{"compound": "amorphous As30Ge20Te40Se10", "method": "r2SCAN with HSE06's shift", "remark": "a learned potential made the glass; this method failed a lab check: Tauc gap, between like materials", "calculated Tauc gap energy E_T [eV]": 0.796}
{"compound": "amorphous Hf56Ti33La11 oxide", "method": "r2SCAN+rVV10", "remark": "a learned potential made the glass", "volumetric mass density [g/cm^3]": 7.372, "modulus of elasticity [GPa]": 130, "average cation CN": 6.27, "average bond length d_avg [angstrom]": 2.120, "energy of formation from the elements [eV atom⁻¹]": -3.62}
{"compound": "HfO₂–Al₂O₃ glass (71 mol% HfO₂, 29 mol% Al₂O₃)", "method": "r2SCAN meta-GGA", "remark": "a learned potential made the glass", "low-frequency dielectric constant": 15.2}
{"compound": "Si₀.₄₅Ta₀.₄₅La₀.₁O₁.₂₃N₀.₆₃ glass", "method": "r2SCAN meta-GGA", "remark": "a learned potential made the glass", "calculated E_g (with band tails) [eV]": 2.63}
{"compound": "amorphous B37Si32Ca31 oxide", "method": "r2SCAN with HSE06's shift", "remark": "a learned potential made the glass", "calculated Tauc gap energy E_T [eV]": 6.73, "index of refraction at 633 nm": 1.594}
{"compound": "amorphous As26Se41S33", "method": "r2SCAN with HSE06's shift", "remark": "a learned potential made the glass", "index of refraction at 1550 nm": 2.590}
{"compound": "amorphous Si39Te33Se28", "method": "r2SCAN+rVV10", "remark": "a learned potential made the glass", "volumetric mass density [g/cm^3]": 3.767, "modulus of elasticity [GPa]": 18.7, "average coordination number": 2.79, "average bond length d_avg [angstrom]": 2.418, "energy of formation from the elements [eV atom⁻¹]": -0.145}
{"compound": "glassy Fe₆₄B₂₂Nb₈Cr₆", "method": "r2SCAN meta-GGA", "remark": "a learned potential made the glass", "volumetric mass density [g/cm^3]": 7.339, "average coordination number": 12.0, "average bond length d_avg [angstrom]": 2.500, "energy of formation from the elements [eV atom⁻¹]": 0.0467}
{"compound": "amorphous Ge36Se64", "method": "r2SCAN meta-GGA", "remark": "a learned potential made the glass", "low-frequency dielectric constant": 9.20}
{"compound": "amorphous As25Sb25Se25Te25", "method": "r2SCAN with HSE06's shift", "remark": "a learned potential made the glass", "index of refraction at 1550 nm": 4.086}
{"compound": "Si₀.₆₉Y₀.₁₇La₀.₁₄O₀.₈₃N₀.₆₈ glass", "method": "r2SCAN meta-GGA", "remark": "a learned potential made the glass", "low-frequency dielectric constant": 11.9}
{"compound": "Si₀.₅₉Al₀.₃₅Y₀.₀₆O₀.₇₂N₀.₇₂ glass", "method": "r2SCAN with HSE06's shift", "remark": "a learned potential made the glass", "calculated Tauc gap energy E_T [eV]": 4.98, "index of refraction at 633 nm": 1.865}
{"compound": "S₃₉Te₃₄Ge₂₀As₇ glass", "method": "r2SCAN+rVV10", "remark": "a learned potential made the glass", "volumetric mass density [g/cm^3]": 4.089, "modulus of elasticity [GPa]": 18.0, "average coordination number": 2.50, "average bond length d_avg [angstrom]": 2.418, "energy of formation from the elements [eV atom⁻¹]": -0.109}
{"compound": "S₄₀Si₁₀Te₅₀ glass", "method": "r2SCAN+rVV10", "remark": "a learned potential made the glass", "volumetric mass density [g/cm^3]": 4.196, "modulus of elasticity [GPa]": 16.9, "average coordination number": 2.32, "average bond length d_avg [angstrom]": 2.466, "energy of formation from the elements [eV atom⁻¹]": -0.100}
{"compound": "ZnO–Ga₂O₃–WO₃ glass (66.7 mol% ZnO, 11.1 mol% Ga₂O₃, 22.2 mol% WO₃)", "method": "r2SCAN with HSE06's shift", "remark": "a learned potential made the glass", "calculated Tauc gap energy E_T [eV]": 3.59, "index of refraction at 633 nm": 1.996}
{"compound": "Se₅₉Te₃₃Ge₈ glass", "method": "r2SCAN+rVV10", "remark": "a learned potential made the glass", "volumetric mass density [g/cm^3]": 4.834, "modulus of elasticity [GPa]": 15.9, "average coordination number": 2.24, "average bond length d_avg [angstrom]": 2.520, "energy of formation from the elements [eV atom⁻¹]": 0.0274}